NbAs [#109], freestanding (001) thin film (t = 1.77 nm), asymmetric slab of 12 atomic layers, ordered O adlayer (8.3 atoms/nm²) on the Nb-terminated top surface, 300 K, transport along the lower-conductivity in-plane <100> direction; PBEsol + non-self-consistent spin-orbit coupling on rescaled r²SCAN geometries (remark: not checked against measurements); Sharvin conductance per width G$_{Sh}$/W at a Fermi-level offset of -0.2 eV 7.02 G₀/nm; Sharvin conductance per width G$_{Sh}$/W at a Fermi-level offset of -0.1 eV 6.22 G₀/nm; Sharvin conductance per width G$_{Sh}$/W at a Fermi-level offset of +0.1 eV 4.73 G₀/nm; Sharvin conductance per width G$_{Sh}$/W at a Fermi-level offset of +0.2 eV 5.33 G₀/nm
AlPt [#198], freestanding (110) thin film (t = 1.72 nm), 30 atomic planes, both surfaces ending in Al 0.65 Å above the adjacent Al/Pt plane as cut, [001] transport direction, at 300 K; r²SCAN (remark: not checked against measurements); Sharvin conductance per width G$_{Sh}$/W at a Fermi-level offset of -0.2 eV 6.85 G₀/nm; Sharvin conductance per width G$_{Sh}$/W at a Fermi-level offset of -0.1 eV 6.85 G₀/nm; Sharvin conductance per width G$_{Sh}$/W at a Fermi-level offset of +0.1 eV 7.05 G₀/nm; Sharvin conductance per width G$_{Sh}$/W at a Fermi-level offset of +0.2 eV 6.39 G₀/nm
ZrN [Fm-3m], free-standing 0.92 nm thick (100) film, 4 atomic layers, 300 K, current along [011]; PBEsol + non-self-consistent spin-orbit coupling on rescaled r²SCAN geometries (remark: not checked against measurements); conductance per unit width in the ballistic limit 12.4 G₀/nm; conductance per unit cross-section in the ballistic limit 1.06 ×10¹⁵ S/m²; ballistic conductance per unit area normalised by its bulk value 0.929; ratio of electrical conductivity to that of the bulk for a common constant relaxation time 0.774
Cu [Fm-3m], free-standing 0.41 nm thick (111) film, 2 atomic layers, 300 K, current along [1-21]; r²SCAN (remark: not checked against measurements); conductance per unit width in the ballistic limit 6.48 G₀/nm; conductance per unit cross-section in the ballistic limit 1.22 ×10¹⁵ S/m²; ballistic conductance per unit area normalised by its bulk value 1.08; ratio of electrical conductivity to that of the bulk for a common constant relaxation time 1.08
Al [#225], freestanding (111) thin film (t = 0.92 nm), 4 ML, T = 300 K, I ∥ [1$\bar{2}$1]; RPBE on rescaled r²SCAN geometries (remark: not checked against measurements); conductance per unit width in the ballistic limit 16.3 G₀/nm; conductance per unit cross-section in the ballistic limit 1.35 ×10¹⁵ S/m²; ballistic conductance per unit area normalised by its bulk value 0.907; ratio of electrical conductivity to that of the bulk for a common constant relaxation time 0.744
Ta [#229], freestanding (110) thin film (t = 2.34 nm), 10 ML, T = 300 K, I ∥ [1$\bar{1}$$\bar{1}$]; PBEsol + non-self-consistent spin-orbit coupling on rescaled r²SCAN geometries (remark: not checked against measurements); conductance per unit width in the ballistic limit 42.0 G₀/nm; conductance per unit cross-section in the ballistic limit 1.40 ×10¹⁵ S/m²; ballistic conductance per unit area normalised by its bulk value 0.774; ratio of electrical conductivity to that of the bulk for a common constant relaxation time 0.607
MoSi$_2$ [#139], freestanding (101) thin film (t = 0.59 nm), 6 atomic layers thick, terminated on each side by Si 0.99 Å above the next Mo plane before relaxation, ordered top-side F adsorption at 7.4×10¹⁴ atoms/cm², [010] transport at 300 K; PBEsol on rescaled r²SCAN geometries (remark: not checked against measurements); Sharvin conductance per width G$_{Sh}$/W at a Fermi-level offset of -0.2 eV 3.17 G₀/nm; Sharvin conductance per width G$_{Sh}$/W at a Fermi-level offset of -0.1 eV 3.17 G₀/nm; Sharvin conductance per width G$_{Sh}$/W at a Fermi-level offset of +0.1 eV 3.29 G₀/nm; Sharvin conductance per width G$_{Sh}$/W at a Fermi-level offset of +0.2 eV 3.43 G₀/nm
Ir [#225], freestanding (100) thin film (t = 0.77 nm), thickness: 4 atomic layers, top-side adsorbate: ordered H at 6.7 atoms/nm², temperature: 300 K, transport direction: [001]; PBEsol on rescaled r²SCAN geometries (remark: not checked against measurements); Sharvin conductance per width G$_{Sh}$/W at a Fermi-level offset of -0.2 eV 18.8 G₀/nm; Sharvin conductance per width G$_{Sh}$/W at a Fermi-level offset of -0.1 eV 19.0 G₀/nm; Sharvin conductance per width G$_{Sh}$/W at a Fermi-level offset of +0.1 eV 16.3 G₀/nm; Sharvin conductance per width G$_{Sh}$/W at a Fermi-level offset of +0.2 eV 15.8 G₀/nm
CuAl2 [I4/mcm], free-standing 1.98 nm thick (110) film, 19 atomic layers, both faces Al-terminated and cut 0.77 Å above the next Cu layer, 300 K, current along [001]; PBEsol on rescaled r²SCAN geometries (remark: not checked against measurements); Sharvin conductance per width G$_{Sh}$/W at a Fermi-level offset of -0.2 eV 25.0 G₀/nm; Sharvin conductance per width G$_{Sh}$/W at a Fermi-level offset of -0.1 eV 25.9 G₀/nm; Sharvin conductance per width G$_{Sh}$/W at a Fermi-level offset of +0.1 eV 27.2 G₀/nm; Sharvin conductance per width G$_{Sh}$/W at a Fermi-level offset of +0.2 eV 26.3 G₀/nm
TaP [#109], freestanding (100) thin film (t = 0.66 nm), 4 ML, T = 300 K, I ∥ [010]; r²SCAN (remark: not checked against measurements); conductance per unit width in the ballistic limit 2.81 G₀/nm; conductance per unit cross-section in the ballistic limit 0.327 ×10¹⁵ S/m²; ballistic conductance per unit area normalised by its bulk value 6.41; ratio of electrical conductivity to that of the bulk for a common constant relaxation time 3.10
MoP [#187], freestanding (0001) thin film (t = 1.11 nm), thickness 7 atomic layers, two Mo-terminated surfaces, plus an ordered top-side F adlayer, areal density 5.5 at./nm², T = 300 K, I ∥ [11$\bar{2}$0]; PBEsol + non-self-consistent spin-orbit coupling on rescaled r²SCAN geometries (remark: not checked against measurements; functionals differ widely on its moments); conductance per unit width in the ballistic limit 8.15 G₀/nm; conductance per unit cross-section in the ballistic limit 0.571 ×10¹⁵ S/m²; ballistic conductance per unit area normalised by its bulk value 0.910; ratio of electrical conductivity to that of the bulk for a common constant relaxation time 0.369; ballistic conductance normalized to the clean-film value in the same crystallographic direction 0.848
ScAl$_3$ [#221], freestanding (110) thin film (t = 0.72 nm), thickness 5 atomic layers, two Al-terminated surfaces, plus an ordered top-side Cl adlayer, areal density 4.2 at./nm², T = 300 K, I ∥ [001]; PBEsol on rescaled r²SCAN geometries (remark: not checked against measurements); conductance per unit width in the ballistic limit 6.06 G₀/nm; conductance per unit cross-section in the ballistic limit 0.652 ×10¹⁵ S/m²; ballistic conductance per unit area normalised by its bulk value 1.12; ratio of electrical conductivity to that of the bulk for a common constant relaxation time 0.808; ballistic conductance normalized to the clean-film value in the same crystallographic direction 0.800
Rh [Fm-3m], free-standing 1.1 nm thick (111) film, 5 atomic layers, 300 K, current along [10-1]; r²SCAN (remark: not checked against measurements; magnetic here, unlike the bulk, perhaps spuriously; functionals differ widely on its moments); conductance per unit width in the ballistic limit 25.1 G₀/nm; conductance per unit cross-section in the ballistic limit 1.77 ×10¹⁵ S/m²; ballistic conductance per unit area normalised by its bulk value 0.766; ratio of electrical conductivity to that of the bulk for a common constant relaxation time 0.616; percentage of ballistic conductance from the spin channel that dominates transport 50 %
AlRu [#221], freestanding (110) thin film (t = 1.9 nm), 9 ML, T = 300 K, I ∥ [1$\bar{1}$0]; r²SCAN (remark: not checked against measurements; magnetic here, unlike the bulk, perhaps spuriously; functionals differ widely on its moments); Sharvin conductance per width G$_{Sh}$/W at a Fermi-level offset of -0.2 eV 24.8 G₀/nm; Sharvin conductance per width G$_{Sh}$/W at a Fermi-level offset of -0.1 eV 23.8 G₀/nm; Sharvin conductance per width G$_{Sh}$/W at a Fermi-level offset of +0.1 eV 20.9 G₀/nm; Sharvin conductance per width G$_{Sh}$/W at a Fermi-level offset of +0.2 eV 17.7 G₀/nm
Pt [Fm-3m], free-standing 0.42 nm thick (110) film, 3 atomic layers, 300 K, current along [001]; RPBE on rescaled PBEsol geometries (remark: not checked against measurements); Sharvin conductance per width G$_{Sh}$/W at a Fermi-level offset of -0.2 eV 7.52 G₀/nm; Sharvin conductance per width G$_{Sh}$/W at a Fermi-level offset of -0.1 eV 8.44 G₀/nm; Sharvin conductance per width G$_{Sh}$/W at a Fermi-level offset of +0.1 eV 7.64 G₀/nm; Sharvin conductance per width G$_{Sh}$/W at a Fermi-level offset of +0.2 eV 7.28 G₀/nm
NiAl [Pm-3m], free-standing 1.21 nm thick (110) film, 6 atomic layers, with 8.6 O atoms/nm² adsorbed in an ordered layer on the top face, 300 K, current along [1-10]; r²SCAN (remark: not checked against measurements); conductance per unit width in the ballistic limit 7.65 G₀/nm; conductance per unit cross-section in the ballistic limit 0.488 ×10¹⁵ S/m²; ballistic conductance per unit area normalised by its bulk value 0.475; ratio of electrical conductivity to that of the bulk for a common constant relaxation time 0.318; ballistic conductance normalized to the clean-film value in the same crystallographic direction 0.558